First-principles data

When CdSeO3 (Pnma) (+1.12% shear strain between [010] and [100]) is calculated with PBE, the energy relative to the unstrained cell is 0.094 meV/atom and the shear stress is 0.190 GPa. When BaSrHfTiO6 (Pmmm) (+1% biaxial strain in the (100) plane) is calculated with PET-OMAD-S (machine-learned potential), the energy relative to the unstrained cell is 2.887 meV/atom and the mean in-plane stress, positive in tension is 3.462 GPa. When Pb6SeS5 (C2/m) (+0.75% biaxial strain in the (010) plane) is calculated with LDA, the energy relative to the unstrained cell is 0.808 meV/atom and the mean in-plane stress, positive in tension is 0.766 GPa. When MgCuZn (Imma) (+3% uniaxial strain along [100]) is calculated with PBEsol (remark: doubtful), the energy relative to the unstrained cell is 5.969 meV/atom. When rutile tin dioxide (P4₂/mnm) (ε = +3% along [001], all other strain components zero) is calculated with MACE-MPA-0 (machine-learned potential), the energy relative to the unstrained cell is 11.82 meV/atom and the uniaxial stress, positive in tension is 9.804 GPa. When orthorhombic SnSiO₄ (Cmmm) (uniaxially strained by +0.5% along [100]) is calculated with PBE, the energy relative to the unstrained cell is 0.251 meV/atom and the uniaxial stress, positive in tension is 1.862 GPa. When monoclinic Bi₂Sb₂Se₃Te₃ (Cm) ((001) biaxial strain, ε = -1.5%) is calculated with PBE+D3(BJ), the energy relative to the unstrained cell is 2.636 meV/atom and the mean in-plane stress, positive in tension is -0.952 GPa. When cubic Cu₂O (cuprous oxide) (Pn-3m) (ε = +4.5% along [110], all other strain components zero) is calculated with MACE-MPA-0 (machine-learned potential), the energy relative to the unstrained cell is 9.584 meV/atom and the uniaxial stress, positive in tension is 4.886 GPa. When kieserite-type H₂FeSO₅ (+2.25% [100]/[010] shear strain) is calculated with SevenNet-0 (machine-learned potential) (remark: not the ground state), the energy relative to the unstrained cell is 0.395 meV/atom and the shear stress is 0.530 GPa. We ran PW91 on a 2D form of GaSe (gallium selenide) (uniaxial strain of +0.5% parallel to the shortest primitive vector) and found that its energy relative to the unstrained cell is 0.098 meV/atom and its uniaxial stress, positive in tension is 0.326 N/m. We ran MACE-MPA-0+D3(BJ) (machine-learned potential) on monoclinic Sn₂S₃Se (Cm) ((100) biaxial strain, ε = -0.75%) and found that its energy relative to the unstrained cell is 1.366 meV/atom and its mean in-plane stress, positive in tension is -1.294 GPa. We ran MACE-MPA-0 (machine-learned potential) on cubic MnFe₃ (Pm-3m) ((001) plane strained biaxially by +1.5%, remaining dimensions unchanged) and found that its energy relative to the unstrained cell is 3.630 meV/atom and its mean in-plane stress, positive in tension is 3.451 GPa.